Computed values

With r2SCAN+rVV10, we obtain for H2 adsorbed at the bare (111) facet of Cu2O (0.81 intact molecules per nm²) (remark: distant slab atoms move, so it may depend on the cell's size; the surface is metastable, as it has a lower form) a slab deformation energy of 0.22 eV, an adsorbate strain energy (distortion/interaction analysis) of 0.09 eV, an interaction energy of the strained adsorbate and surface in the distortion/interaction analysis of -0.74 eV, a ΔE_c,nl on adsorption (nonlocal dispersion term) of -0.05 eV, a ΔZPE of adsorption of 0.13 eV and a highest-frequency harmonic mode of the adsorbate of 3291 cm⁻¹.
Calculations on acetone adsorbed on Co(0001), with a full layer of H in fcc hollows (1.19 intact molecules per nm²) with r2SCAN+rVV10 (remark: at best metastable, as a reacted form is lower in r2SCAN+rVV10) yield a slab deformation energy of 0.00 eV, an adsorbate strain energy (distortion/interaction analysis) of 0.00 eV, an interaction energy of the strained adsorbate and surface in the distortion/interaction analysis of -0.38 eV and a ΔE_c,nl on adsorption (nonlocal dispersion term) of -0.27 eV.
With r2SCAN+rVV10, we obtain for NF3 adsorbed on bare TiSi2(001), Strukturbericht type C54 (0.64 intact molecules per nm²) (remark: the thin slab distorts; the surface is metastable, as it has a lower form; at best metastable, as a reacted form is lower in r2SCAN+rVV10) a slab deformation energy of 0.02 eV, an adsorbate strain energy (distortion/interaction analysis) of 0.00 eV, an interaction energy of the strained adsorbate and surface in the distortion/interaction analysis of -0.59 eV, a ΔE_c,nl on adsorption (nonlocal dispersion term) of -0.19 eV, a ΔZPE of adsorption of 0.01 eV and a highest-frequency harmonic mode of the adsorbate of 888 cm⁻¹.
Calculations on iPrCpH adsorbed on bare Cu(111) (1.14 intact molecules per nm²) with r2SCAN+rVV10 yield a slab deformation energy of 0.10 eV, an adsorbate strain energy (distortion/interaction analysis) of 0.22 eV, an interaction energy of the strained adsorbate and surface in the distortion/interaction analysis of -1.45 eV and a ΔE_c,nl on adsorption (nonlocal dispersion term) of -0.67 eV.
Calculations on NH3 adsorbed on chlorinated α-Al2O3(0001), with 5.1 terminal Cl and 5.1 bridging OH per nm² (0.73 intact molecules per nm²) with r2SCAN+rVV10 (remark: at best metastable, as a reacted form is lower in r2SCAN+rVV10) yield a slab deformation energy of 1.12 eV, an adsorbate strain energy (distortion/interaction analysis) of 0.00 eV, an interaction energy of the strained adsorbate and surface in the distortion/interaction analysis of -2.15 eV, a ΔE_c,nl on adsorption (nonlocal dispersion term) of -0.20 eV, a ΔZPE of adsorption of 0.14 eV and a highest-frequency harmonic mode of the adsorbate of 3509 cm⁻¹.
With r2SCAN+rVV10, we obtain for CF2/rutile SnO2(110), hydroxylated (terminal OH: 4.7 nm⁻², bridging OH: 4.7 nm⁻²) (0.78 intact molecules per nm²) (remark: at best metastable, as a reacted form is lower in r2SCAN+rVV10; a bond of the surface opens) a slab deformation energy of 3.04 eV, an adsorbate strain energy (distortion/interaction analysis) of 0.25 eV, an interaction energy of the strained adsorbate and surface in the distortion/interaction analysis of -4.98 eV, a ΔE_c,nl on adsorption (nonlocal dispersion term) of -0.23 eV, a ΔZPE of adsorption of 0.12 eV and a highest-frequency harmonic mode of the adsorbate of 1204 cm⁻¹.
Calculations on (3-aminopropyl)triethoxysilane adsorbed on bare β-Mo2N(001) (coverage 0.69 per nm², intact) with r2SCAN+rVV10 (remark: the surface is metastable, as it has a lower form) yield a slab deformation energy of 0.20 eV, an adsorbate strain energy (distortion/interaction analysis) of 0.51 eV, an interaction energy of the strained adsorbate and surface in the distortion/interaction analysis of -3.77 eV and a ΔE_c,nl on adsorption (nonlocal dispersion term) of -1.22 eV.
Calculations on β-phase Si3N4(10-10) with 4.5 NH2 and 4.5 NH per square nanometre and SiH4 adsorbed on it (0.76 intact molecules per nm²) with r2SCAN+rVV10 yield a slab deformation energy of 0.01 eV, an adsorbate strain energy (distortion/interaction analysis) of 0.01 eV, an interaction energy of the strained adsorbate and surface in the distortion/interaction analysis of -0.31 eV, a ΔE_c,nl on adsorption (nonlocal dispersion term) of -0.18 eV, a ΔZPE of adsorption of 0.04 eV and a highest-frequency harmonic mode of the adsorbate of 2263 cm⁻¹.
With r2SCAN+rVV10, we obtain for MoF6 adsorbed on bare θ-TaN(0001), ending in Ta (1.12 intact molecules per nm²) (remark: partly dissociated, with a bond stretched by over 18%; the surface is metastable, as it has a lower form; at best metastable, as a reacted form is lower in r2SCAN+rVV10) a slab deformation energy of 0.39 eV, an adsorbate strain energy (distortion/interaction analysis) of 5.33 eV, an interaction energy of the strained adsorbate and surface in the distortion/interaction analysis of -9.95 eV and a ΔE_c,nl on adsorption (nonlocal dispersion term) of -0.46 eV.
With r2SCAN+rVV10, we obtain for HfCp2Cl2 adsorbed on hydroxylated anatase TiO2(001), with 4.7 terminal OH per nm² (0.78 intact molecules per nm²) (remark: the real surface's reconstruction is left out) a slab deformation energy of 0.21 eV, an adsorbate strain energy (distortion/interaction analysis) of 0.06 eV, an interaction energy of the strained adsorbate and surface in the distortion/interaction analysis of -1.21 eV and a ΔE_c,nl on adsorption (nonlocal dispersion term) of -0.50 eV.
Calculations on PCl3 on H-terminated Si(111), all top-layer Si dangling bonds capped by H (0.87 intact molecules per nm²) with r2SCAN+rVV10 yield a slab deformation energy of 0.02 eV, an adsorbate strain energy (distortion/interaction analysis) of 0.00 eV, an interaction energy of the strained adsorbate and surface in the distortion/interaction analysis of -0.35 eV, a ΔE_c,nl on adsorption (nonlocal dispersion term) of -0.26 eV, a ΔZPE of adsorption of 0.01 eV and a highest-frequency harmonic mode of the adsorbate of 489 cm⁻¹.
Calculations on Al(NMe2)3 adsorbed on α-cristobalite SiO2(101) with 2.4 OSiMe3 and 2.4 OH per nm² (0.61 intact molecules per nm²) with r2SCAN+rVV10 (remark: distant slab atoms move, so it may depend on the cell's size; one of several forms of this termination) yield a slab deformation energy of 0.43 eV, an adsorbate strain energy (distortion/interaction analysis) of 0.10 eV, an interaction energy of the strained adsorbate and surface in the distortion/interaction analysis of -1.46 eV and a ΔE_c,nl on adsorption (nonlocal dispersion term) of -0.77 eV.
Calculations on SiMe3(OH) adsorbed on Ir(111), with a quarter layer of O in fcc hollows (2×2) (0.98 intact molecules per nm²) with r2SCAN+rVV10 yield a slab deformation energy of 0.08 eV, an adsorbate strain energy (distortion/interaction analysis) of 0.11 eV, an interaction energy of the strained adsorbate and surface in the distortion/interaction analysis of -1.42 eV and a ΔE_c,nl on adsorption (nonlocal dispersion term) of -0.50 eV.
With r2SCAN+rVV10, we obtain for HCl adsorbed on AlN(10-10), with one F on each top Al and one H on each top N (1.08 intact molecules per nm²) a slab deformation energy of 0.02 eV, an adsorbate strain energy (distortion/interaction analysis) of 0.00 eV, an interaction energy of the strained adsorbate and surface in the distortion/interaction analysis of -0.46 eV, a ΔE_c,nl on adsorption (nonlocal dispersion term) of -0.13 eV, a ΔZPE of adsorption of 0.04 eV and a highest-frequency harmonic mode of the adsorbate of 2868 cm⁻¹.
Calculations on GeH4 adsorbed on bare TiN(100) (coverage 0.86 per nm², intact) with r2SCAN+rVV10 (remark: the program warned about an electronic state) yield a slab deformation energy of 0.01 eV, an adsorbate strain energy (distortion/interaction analysis) of 0.01 eV, an interaction energy of the strained adsorbate and surface in the distortion/interaction analysis of -0.47 eV, a ΔE_c,nl on adsorption (nonlocal dispersion term) of -0.22 eV, a ΔZPE of adsorption of 0.04 eV and a highest-frequency harmonic mode of the adsorbate of 2165 cm⁻¹.
With r2SCAN+rVV10, we obtain for CF2 on clean α-MoO3(010) (0.77 intact molecules per nm²) (remark: electrons probably enter the slab's conduction band, so it's sensitive to the cell and method) a slab deformation energy of 4.39 eV, an adsorbate strain energy (distortion/interaction analysis) of 0.09 eV, an interaction energy of the strained adsorbate and surface in the distortion/interaction analysis of -6.82 eV, a ΔE_c,nl on adsorption (nonlocal dispersion term) of -0.20 eV, a ΔZPE of adsorption of 0.15 eV and a highest-frequency harmonic mode of the adsorbate of 1164 cm⁻¹.
With r2SCAN+rVV10, we obtain for SiHCl3 adsorbed at the bare (110) facet of RuAl (1.00 intact molecules per nm²) (remark: at best metastable, as a reacted form is lower in r2SCAN+rVV10) a slab deformation energy of 0.08 eV, an adsorbate strain energy (distortion/interaction analysis) of 0.02 eV, an interaction energy of the strained adsorbate and surface in the distortion/interaction analysis of -1.00 eV, a ΔE_c,nl on adsorption (nonlocal dispersion term) of -0.40 eV, a ΔZPE of adsorption of 0.01 eV and a highest-frequency harmonic mode of the adsorbate of 2273 cm⁻¹.
With r2SCAN+rVV10, we obtain for SiMeCl3 adsorbed on Si0.5Ge0.5(100)-(2×1), with one H on each dimer atom (0.82 intact molecules per nm²) (remark: one random arrangement of the alloy) a slab deformation energy of 0.01 eV, an adsorbate strain energy (distortion/interaction analysis) of 0.00 eV, an interaction energy of the strained adsorbate and surface in the distortion/interaction analysis of -0.34 eV and a ΔE_c,nl on adsorption (nonlocal dispersion term) of -0.29 eV.
With r2SCAN+rVV10, we obtain for H2S adsorbed on hydroxylated monoclinic HfO2(001), with 7.6 bridging OH per nm² (coverage 0.95 per nm², intact) a slab deformation energy of 0.27 eV, an adsorbate strain energy (distortion/interaction analysis) of 0.01 eV, an interaction energy of the strained adsorbate and surface in the distortion/interaction analysis of -0.95 eV, a ΔE_c,nl on adsorption (nonlocal dispersion term) of -0.22 eV, a ΔZPE of adsorption of 0.09 eV and a highest-frequency harmonic mode of the adsorbate of 2582 cm⁻¹.
With r2SCAN+rVV10, we obtain for O2/H:4H-SiC(0001), with each top-layer Si bonded to a single H (1.02 intact molecules per nm²) (remark: at best metastable, as a reacted form is lower in r2SCAN+rVV10) a slab deformation energy of 0.00 eV, an adsorbate strain energy (distortion/interaction analysis) of 0.00 eV, an interaction energy of the strained adsorbate and surface in the distortion/interaction analysis of -0.08 eV, a ΔE_c,nl on adsorption (nonlocal dispersion term) of -0.06 eV, a ΔZPE of adsorption of 0.01 eV and a highest-frequency harmonic mode of the adsorbate of 1623 cm⁻¹.
Calculations on AlCl3 adsorbed on bare Ru(10-10) (coverage 1.09 per nm², intact) with r2SCAN+rVV10 yield a slab deformation energy of 0.17 eV, an adsorbate strain energy (distortion/interaction analysis) of 1.51 eV, an interaction energy of the strained adsorbate and surface in the distortion/interaction analysis of -5.34 eV, a ΔE_c,nl on adsorption (nonlocal dispersion term) of -0.61 eV, a ΔZPE of adsorption of 0.01 eV and a highest-frequency harmonic mode of the adsorbate of 412 cm⁻¹.
Calculations on BF3 adsorbed on a free-standing hexagonal BN monolayer (0.74 intact molecules per nm²) with r2SCAN+rVV10 yield a slab deformation energy of 0.01 eV, an adsorbate strain energy (distortion/interaction analysis) of 0.01 eV, an interaction energy of the strained adsorbate and surface in the distortion/interaction analysis of -0.30 eV, a ΔE_c,nl on adsorption (nonlocal dispersion term) of -0.14 eV, a ΔZPE of adsorption of 0.01 eV and a highest-frequency harmonic mode of the adsorbate of 1442 cm⁻¹.
With r2SCAN+rVV10, we obtain for pyridine adsorbed on a free monolayer of MoS2 (0.72 intact molecules per nm²) a slab deformation energy of 0.00 eV, an adsorbate strain energy (distortion/interaction analysis) of 0.00 eV, an interaction energy of the strained adsorbate and surface in the distortion/interaction analysis of -0.47 eV and a ΔE_c,nl on adsorption (nonlocal dispersion term) of -0.33 eV.
With r2SCAN+rVV10, we obtain for Ta(NMe2)5 adsorbed on a free monolayer of WSe2 (coverage 0.66 per nm², intact) a slab deformation energy of 0.00 eV, an adsorbate strain energy (distortion/interaction analysis) of 0.06 eV, an interaction energy of the strained adsorbate and surface in the distortion/interaction analysis of -0.84 eV and a ΔE_c,nl on adsorption (nonlocal dispersion term) of -0.68 eV.
Calculations on AlCl3 adsorbed on amorphous Si2N2O with 1.7 NH2, 3.4 OH and 3.4 NH per nm² (coverage 0.85 per nm², intact) with r2SCAN+rVV10 (remark: one small patch, and a learned potential made the glass; the surface is metastable, as it has a lower form; a bond of the surface opens) yield a slab deformation energy of 1.30 eV, an adsorbate strain energy (distortion/interaction analysis) of 0.71 eV, an interaction energy of the strained adsorbate and surface in the distortion/interaction analysis of -4.36 eV, a ΔE_c,nl on adsorption (nonlocal dispersion term) of -0.30 eV, a ΔZPE of adsorption of 0.03 eV and a highest-frequency harmonic mode of the adsorbate of 562 cm⁻¹.
With r2SCAN+rVV10, we obtain for WCl5 adsorbed on a clean amorphous InGaZnO4 surface (0.86 intact molecules per nm²) (remark: partly dissociated, with a bond stretched by over 18%; one small patch, and a learned potential made the glass; a bond of the surface opens) a slab deformation energy of 3.93 eV, an adsorbate strain energy (distortion/interaction analysis) of 2.59 eV, an interaction energy of the strained adsorbate and surface in the distortion/interaction analysis of -10.48 eV, a ΔE_c,nl on adsorption (nonlocal dispersion term) of -0.40 eV, a ΔZPE of adsorption of 0.03 eV and a highest-frequency harmonic mode of the adsorbate of 408 cm⁻¹.
Calculations on ZrCl4 adsorbate on a clean wurtzite ZnO(10-10) slab (0.75 intact molecules per nm²) with r2SCAN+rVV10 yield a slab deformation energy of 2.83 eV, an adsorbate strain energy (distortion/interaction analysis) of 3.82 eV, an interaction energy of the strained adsorbate and surface in the distortion/interaction analysis of -10.77 eV, a ΔE_c,nl on adsorption (nonlocal dispersion term) of -0.62 eV, a ΔZPE of adsorption of 0.04 eV and a highest-frequency harmonic mode of the adsorbate of 311 cm⁻¹.
Calculations on SiH3(NMe2) adsorbed on a free monolayer of WS2 (0.72 intact molecules per nm²) with r2SCAN+rVV10 yield a slab deformation energy of 0.00 eV, an adsorbate strain energy (distortion/interaction analysis) of 0.01 eV, an interaction energy of the strained adsorbate and surface in the distortion/interaction analysis of -0.46 eV and a ΔE_c,nl on adsorption (nonlocal dispersion term) of -0.32 eV.
With r2SCAN+rVV10, we obtain for AlMe3 adsorbed on bare zinc-blende ZnS(110) (0.82 intact molecules per nm²) a slab deformation energy of 0.53 eV, an adsorbate strain energy (distortion/interaction analysis) of 0.99 eV, an interaction energy of the strained adsorbate and surface in the distortion/interaction analysis of -2.74 eV and a ΔE_c,nl on adsorption (nonlocal dispersion term) of -0.37 eV.
Calculations on adsorbed Mo(CO)6 on bare Mo(110) (0.89 intact molecules per nm²) with r2SCAN+rVV10 (remark: partly dissociated, with a bond stretched by over 18%) yield a slab deformation energy of 0.76 eV, an adsorbate strain energy (distortion/interaction analysis) of 6.19 eV, an interaction energy of the strained adsorbate and surface in the distortion/interaction analysis of -12.29 eV and a ΔE_c,nl on adsorption (nonlocal dispersion term) of -1.02 eV.
With r2SCAN+rVV10, we obtain for acetylacetone (enol) adsorbed on bare bixbyite In2O3(111) (0.56 intact molecules per nm²) (remark: at best metastable, as a reacted form is lower in r2SCAN+rVV10) a slab deformation energy of 1.08 eV, an adsorbate strain energy (distortion/interaction analysis) of 2.31 eV, an interaction energy of the strained adsorbate and surface in the distortion/interaction analysis of -5.22 eV and a ΔE_c,nl on adsorption (nonlocal dispersion term) of -0.54 eV.